Simulation summary

Q: What does transition-state theory on r²SCAN+rVV10 (no better than guessing on published processes) give for the initial uptake of (1-ethyl-1,4-cyclohexadiene)(ethylbenzene)ruthenium with no inhibitor on TiSi2(001) (C54, bare) vs. SiO2 (amorphous, 4.1 OH/nm²) (precursor pressure of 10 Pa) (remark: this method missed its lab check on sticking probabilities; first steps on ideal surfaces, not a film's selectivity; one patch of a glass that a learned potential made; the limits are for a further step that takes 1 s or no time; the reference surface relaxed to a lower form; the slab has a lower form; this approach missed its lab check on selectivity; uptake on SiO2 is rough; uptake on TiSi2(001) may be too high)?
A: The lower-bound estimate of the decadic logarithm of the uptake-rate ratio of TiSi2(001) to SiO2 at 150 °C is 0.0, the log10 of the TiSi2(001)/SiO2 uptake rate ratio, upper limit, at 150 °C is 4.4 and the log10 of the TiSi2(001)/SiO2 uptake rate ratio, upper limit, at 350 °C is 8.5.